First-principles data

Q: What does r²SCAN+rVV10 give for GdPuCl6 [C2]?
A: The distance to the next valence band of its spin is 0.15 eV and the distance to the valence top of the other spin is 2.30 eV.

Q: What does r²SCAN+U give for Sr2Mn(BO3)2 [R-3m]?
A: The distance to the next valence band of its spin is 0.39 eV.

Task: estimate the r²SCAN+U+rVV10 result for KPbCoCl₅ [C2/c].
Answer: distance to the next valence band of its spin 0.11 eV

Task: estimate the r2SCAN meta-GGA result for CuCo4FeSe8 [F-43m].
Answer: distance to the next valence band of its spin 0.00 eV

Task: estimate the r²SCAN+U result for schafarzikite-type NiSb₂O₄.
Answer: distance to the next valence band of its spin 0.00 eV

Q: What does r²SCAN+U give for BiNiUO₆ [P-3]?
A: The distance to the next valence band of its spin is 0.29 eV.

Task: estimate the r²SCAN+rVV10 result for CsPa₂Cl₈ [P-1].
Answer: distance to the next valence band of its spin 0.25 eV

Q: What does r2SCAN meta-GGA give for Sr₂La₃NpN₆ [C2/m]?
A: The distance to the next valence band of its spin is 0.16 eV.

Task: estimate the r²SCAN+rVV10 result for Cs3KNp2Se6 [C2/m].
Answer: distance to the next valence band of its spin 0.03 eV

Task: estimate the r²SCAN+U result for Na₄Cr₃VO₈ [R-3m].
Answer: distance to the next valence band of its spin 0.04 eV

Task: estimate the r²SCAN+U result for K₃Mo(PO₄)₂ [P-3m1].
Answer: distance to the next valence band of its spin 0.20 eV

Q: What does r2SCAN meta-GGA give for MgIrTaO₆ [P4₂nm]?
A: The distance to the next valence band of its spin is 0.00 eV.